1. CaF2 (Fm-3m), O on F's site next to interstitial F, charge 0: r2SCAN (remark: such values missed their lab check, which had only other elements; the ground state's spin is unsure) initial-state Ca 2p core-level binding energy shift relative to the pristine crystal for an atom 3.4 Å from the defect center 0.26 eV, initial-state F 1s core-level binding energy shift relative to the pristine crystal for an atom 3.7 Å from the defect center -0.03 eV, initial-state chemical shift of the Ca 2p binding energy with respect to the defect-free host, averaged over 2 atoms located 4.5 Å from the center of the defect -0.15 eV, initial-state F 1s core-level binding energy shift relative to the pristine crystal for an atom 5.7 Å from the defect center 0.15 eV